The (112) surface of Sm2Cd3Sn3 (space group Pmmm) was studied in r2SCAN, where its r²SCAN adsorption energy E_ads of molecularly adsorbed H2O equals -0.85 eV. The (110) surface of B20 MnGe was studied in r2SCAN, where its r²SCAN adsorption energy E_ads of molecularly adsorbed H2O equals -0.39 eV. The (11-22) surface of hexagonal Nb2Co3Ge (space group No. 194) was studied in r2SCAN, where its r²SCAN adsorption energy E_ads of molecularly adsorbed H2O equals -0.99 eV. Within r2SCAN, the (20-1) surface of monoclinic Zr5As2Te4 (space group No. 12) is found to have a r²SCAN adsorption energy E_ads of molecularly adsorbed H2O of -0.77 eV. The (010) surface of orthorhombic VMnB3 (space group No. 63) was studied in r2SCAN, where its r²SCAN adsorption energy E_ads of molecularly adsorbed H2O equals -0.46 eV. Within r2SCAN, the (111) surface of cubic ErCu4Au (space group No. 216) is found to have a r²SCAN adsorption energy E_ads of molecularly adsorbed H2O of -0.99 eV. Within r2SCAN, the (311) surface of cubic HfTiW4 (space group No. 216) is found to have a r²SCAN adsorption energy E_ads of molecularly adsorbed H2O of -1.13 eV. The (10-14) surface of SrGaSn (space group P63/mmc) was studied in r2SCAN, where its r²SCAN adsorption energy E_ads of molecularly adsorbed H2O equals -0.79 eV. Within r2SCAN, the (114) surface of tetragonal Fe3Ni12Ge (space group No. 123) is found to have a r²SCAN adsorption energy E_ads of molecularly adsorbed H2O of -0.50 eV. The (10-11) surface of C40 NbGe2 was studied in r2SCAN, where its r²SCAN adsorption energy E_ads of molecularly adsorbed H2O equals -0.25 eV. Within r2SCAN, the (001) surface of ZrMoN (space group P4/nmm) is found to have a r²SCAN adsorption energy E_ads of molecularly adsorbed H2O of -0.65 eV. Within r2SCAN, the (110) surface of monoclinic Pt3Si is found to have a r²SCAN adsorption energy E_ads of molecularly adsorbed H2O of -0.47 eV. Within r2SCAN, the (121) surface of orthorhombic Ca3Au4Ga4 (space group No. 71) is found to have a r²SCAN adsorption energy E_ads of molecularly adsorbed H2O of -0.91 eV. Within r2SCAN, the (001) surface of monoclinic La3Pt4In7 (space group No. 12) is found to have a r²SCAN adsorption energy E_ads of molecularly adsorbed H2O of -0.96 eV. The (10-12) surface of Y2NpRu3 (space group P63/mmc) was studied in r2SCAN, where its r²SCAN adsorption energy E_ads of molecularly adsorbed H2O equals -1.00 eV. The (221) surface of orthorhombic Co3Be5 (space group No. 65) was studied in r2SCAN, where its r²SCAN adsorption energy E_ads of molecularly adsorbed H2O equals -0.74 eV.